Computed values

r2SCAN run on BaMg3GeN4 (Cm), at 300 K finished: single-grain lattice thermal conductivity κ_l (a axis, 100 nm grain) = 3.2 W m-1 K-1, lattice thermal conductivity along the b axis within a single 100 nm grain = 6.8 W m-1 K-1, κ_L ∥ c (within one 100 nm grain) = 3.1 W m-1 K-1
HSE06+SOC run on Na2CdSnS4 (No. 82), n-type conduction finished: maximum power factor divided by relaxation time at 300 K = 2.3 ×10¹⁰ W/(m K² s), maximum power factor divided by relaxation time at 600 K = 6.0 ×10¹⁰ W/(m K² s), maximum power factor divided by relaxation time at 900 K = 10 ×10¹⁰ W/(m K² s)
r²SCAN+rVV10 run on NaSmTe2 (R-3m) finished: upper limit of the phonon spectrum = 184 cm⁻¹, zone-center wavenumber ν_LO of the highest longitudinal mode = 184 cm⁻¹, phonon band center = 104 cm⁻¹, Debye temperature from the mean phonon frequency = 200 K, largest frequency gap in the phonon band structure = 0 cm⁻¹, zero-point vibrational energy (ZPVE) = 19.4 meV per atom
r2SCAN run on Mg2TiO4 (P4122) (remark: signs depend on the cell's orientation) finished: e14 component of the piezoelectric stress tensor = -0.06 C/m²